DFT results

Formula, Symmetry, Case, Functional, Remark, Result
monoclinic hafnia, -, "point defect F_O, threefold O site, charge -1", DFT-HSE06, -, on-site IFC of F (softest axis) 3.6 eV/Å²; middle eigenvalue of the on-site force-constant matrix of F 8.3 eV/Å²; maximum principal value of the onsite force-constant tensor Φii of the fluorine atom 16.6 eV/Å²
4H-silicon carbide, -, "point defect F_C, 4H polytype, hexagonal (h) C site, charge +1, F relaxed off the site", DFT-HSE06, "from a small supercell, whose images affect the defect strongly", on-site IFC of F (softest axis) 2.2 eV/Å²; middle eigenvalue of the on-site force-constant matrix of F 8.4 eV/Å²; maximum principal value of the onsite force-constant tensor Φii of the fluorine atom 11.3 eV/Å²
MgO, Fm-3m, "F on O's site, charge +1", DFT-HSE06, -, direction-independent on-site spring constant k of fluorine 5.8 eV/Å²
cubic BAs, F-43m, "F on As's site, charge -1, 1 unpaired electron, F relaxed off the site", DFT-HSE06, -, on-site IFC of F (softest axis) 3.3 eV/Å²; middle eigenvalue of the on-site force-constant matrix of F 3.4 eV/Å²; maximum principal value of the onsite force-constant tensor Φii of the fluorine atom 31.7 eV/Å²
silicon, -, "point defect F_Si, neutral, 1 unpaired electron, F relaxed off the site, like an interstitial beside a vacancy", DFT-HSE06, "rough, as its spin state depends on the k-points; rough, as an atom is too loosely held to be harmonic", on-site IFC of F (softest axis) 1.2 eV/Å²; middle eigenvalue of the on-site force-constant matrix of F 1.8 eV/Å²; maximum principal value of the onsite force-constant tensor Φii of the fluorine atom 25.6 eV/Å²
wurtzite BeO, P63mc, "F on O's site, charge +1", DFT-HSE06, -, on-site IFC of F (softest axis) 8.2 eV/Å²; middle eigenvalue of the on-site force-constant matrix of F 8.6 eV/Å²; maximum principal value of the onsite force-constant tensor Φii of the fluorine atom 8.6 eV/Å²